optB88-vdW gives InPdIrSc (space group I-4m2) a calculated band gap of 0.00 eV.
r²SCAN+D3(BJ)-ATM+SOC gives InYS3 (space group Cmc21) (lattice parameters set to ScInS3 values) a calculated band gap of 2.27 eV.